{"formula": "baddeleyite-type hafnia", "case": "under biaxial strain of -0.75% in the (001) plane", "xc": "GGA-PBEsol", "longest Hf–neighbour distance in the first coordination sphere [Å]": 2.224, "strain perpendicular to the (001) plane [%]": 0.713}
{"formula": "orthorhombic MoNb3Hf2N6", "sg": "Amm2, No. 38", "case": "under biaxial strain of -1% in the (001) plane", "xc": "r²SCAN", "longest Hf–neighbour distance in the first coordination sphere [Å]": 2.302, "strain perpendicular to the (001) plane [%]": 0.635}